{"formula": "Cu", "sg": "Fm-3m, #225", "case": "(311) surface plane, 7.5 Å film", "xc": "DFT-PBEsol", "density of states within about 0.2 eV of the Fermi level [states/eV per atom]": 0.339}
{"formula": "Ta2NbP3", "sg": "P-62m, #189", "case": "(10-10) surface plane, 9.9 Å film", "xc": "DFT-r2SCAN", "density of states within about 0.2 eV of the Fermi level [states/eV per atom]": 0.303}
{"formula": "InN", "case": "(110) film, about 8 Å thick, with Ti for the outermost In", "xc": "DFT-PBEsol", "density of states within about 0.2 eV of the Fermi level [states/eV per atom]": 0.487, "spin polarisation near the Fermi level [%]": 59.40, "largest spin moment on one atom [μB]": 0.430}
{"formula": "VSi2", "case": "(0001) film, about 8 Å thick, with Cr for the outermost V", "xc": "DFT (LDA)", "density of states within about 0.2 eV of the Fermi level [states/eV per atom]": 0.730}
{"formula": "AgCuIn4", "sg": "I422, #97", "case": "(100) surface plane, 13.5 Å film", "xc": "DFT-PBEsol", "remark": "doubtful", "density of states within about 0.2 eV of the Fermi level [states/eV per atom]": 0.417}
{"formula": "rocksalt TiC", "case": "(001) surface plane, 6.4 Å film", "xc": "DFT-PBEsol", "density of states within about 0.2 eV of the Fermi level [states/eV per atom]": 0.195}
{"formula": "NbW2S3Se3", "sg": "Cm", "xc": "r2SCAN+D3(BJ)-ATM", "density of states within about 0.2 eV of the Fermi level [states/eV per atom]": 0.333}
{"formula": "MoCrC2", "sg": "P-3m1, #164", "case": "(10-10) surface plane, 4.9 Å film", "xc": "PBE+D2", "remark": "doubtful", "density of states within about 0.2 eV of the Fermi level [states/eV per atom]": 0.866}